Computed values

[r2SCAN+rVV10] Al4SnSb2Te in I-42m, (101) surface: surface energy = 0.82 J/m2
[r2SCAN+U+rVV10] Ca2MoO6Ta in No. 11, (101) facet: surface energy = 1.72 J/m2
[r2SCAN meta-GGA] BaLaTe4 in Pmma, (100) surface: surface energy = 0.25 J/m2
[r2SCAN meta-GGA] KNaMg3O4 in Cm, (201) surface: surface energy = 0.78 J/m2